Simulation summary

formula & space group & system & method & remark & result \\
\hline
monoclinic ZrO$_2$ & - & Ta-Cl pair (Ta$_{Zr}$–Cl$_{O}$), charge +1, spin 1/2, on the O site with 3 Zr at a mean 2.09 Å, about C1 symmetry, nucleus: Zr with 7 O at 2.05 to 2.26 Å, 3.49 Å from the atom with the most spin & PBEsol on HSE06 geometries & hardly checked against measurements for such a metal; the isotropic part lacks core polarization & ⁹¹Zr anisotropic hyperfine coupling constant b (A∥ = a + 2b) 0.57 MHz \\
interstitial O at the coincidence interface of C54 TiSi2(001) with bcc Ta(110) & - & one solute atom per 1.18 nm², matched at 6:15 surface cells, rotated by 10.7°, Ta strained by 1.6% and 0.2%, with a the shortest axis and c the longest & r²SCAN & this method missed its lab check; an idealized interface, with no sites tried inside the Ta; the conductor would break within itself first & Rice-Wang ΔW$_{sep}$ per solute, solute retained on the cleaved Ta surface (< 0 embrittling) -1.36 eV; ΔW$_{sep}$ per unit area, solute staying with the Ta slab on separation -0.18 J/m² \\
4H-SiC & P6$_3$mc, #186 & substitutional Fe on the Si site (Fe$_{Si}$), Si_h site, net magnetic moment 3 μB when the charge is +1 and 4 μB when it is 0 & HISS & the spin is unsure & ΔQ in the one-dimensional configuration coordinate diagram (+1/0) 0.75 amu^½ Å; largest single-atom relaxation between charge states +1 and 0 0.06 angstrom \\
Cu atom at an interstitial site inside a suspended 2H-MoSe$_2$ monolayer & - & - & r²SCAN+rVV10 & the same atoms are lower as another defect; not checked against measurements & binding energy of the free neutral atom to the sheet (positive if bound) -0.70 eV \\
Hacac adsorbed on Ni/Si-terminated NiSi(010) (axes b < a < c) & - & Hacac: acetylacetone (enol) & r²SCAN+rVV10//rev-vdW-DF2 & the same calculation in rev-vdW-DF2 missed its lab check & adsorption energy ΔE$_{ads}$ (exothermic negative) -2.78 eV; formation energy w.r.t. CH$_4$(g) + H$_2$O(g) + H$_2$(g) 3.24 eV \\
reaction Ir(CH2CHCHCH2)Cp(g) + 2/11 (CH3)3CNH2(g) → Ir(s) + CpH(g) + 25/22 CH2CHCHCH2(g) + 2/11 HCN(g) & - & - & ωB97M(2) with measured sublimation enthalpies & the same calculation in ωB97M-V missed its lab check & enthalpy of reaction at 298 K 1.24 eV \\
bare TiO$_2$ anatase (101) surface & - & C atom (bonded to H, N and C; one of 2 alike) of intact adsorbed pyridine, areal coverage of 0.86 per square nanometer & r²SCAN on r²SCAN+rVV10 geometries & - & Q$_{Bader}$ of C (ground state) 0.50 e; Bader charge on core-ionised C, counting the hole's positive charge -0.70 e; Bader electron gain ΔN of the adsorbate in response to core ionization (overestimates the transferred charge) 0.13; spread of the C 1s initial-state shifts across like atoms (highest minus lowest) 0.07 eV \\
diamond cubic Si & Fd-3m & Au on Si's site next to Se on Si's site, charge +1, spin 1, about C3v symmetry & HSE06 & the ground state is unsure & N↑ − N↓ summed over all Au atoms 0.37 electrons; N↑ − N↓ summed over all Se atoms 0.02 electrons; N↑ − N↓ summed over all Si atoms 1.61 electrons \\
amorphous InGaZnO$_4$ generated with a cooling rate of 3 K/ps & - & O atom (bonded to 1 In, 2 Ga and 1 Zn; 2.96 Å from the defect) at interstitial H (charge -1; as H on metal; nearest metals Zn at 1.6 Å, Ga at 1.7 Å, Zn at 3.0 Å, Ga at 3.2 Å and In at 3.3 Å) & LAK on r²SCAN geometries & such values missed their lab check; a learned potential made the glass; usually not the lowest form at this charge & ¹⁷O quadrupolar coupling constant C_Q 2.51 MHz \\
CCCHCO adsorbed on Rh(100) & - & - & RPBE//rev-vdW-DF2 & the same calculation in rev-vdW-DF2 missed its lab check & formation energy w.r.t. CH$_4$(g) + H$_2$O(g) + H$_2$(g) 6.35 eV \\
a 3-atom Sn cluster on monolayer 1T-SnS2 & - & lowest form found, unreacted with the surface & rev-vdW-DF2 & the same calculation in r2SCAN+rVV10 missed its lab check; the program warned about an electronic state & average energy per atom needed to remove all atoms of the cluster from the surface to vacuum as free atoms 2.84 eV \\
loss of one H atom from adsorbed Hf(NH$_2$)F to the Hf/N-terminated HfN(100) surface, leaving Hf(NH)F* and H* & - & - & RPBE//rev-vdW-DF2 & this method puts whole depositions too far uphill & reaction energy for separately adsorbed reactants and products -0.40 eV \\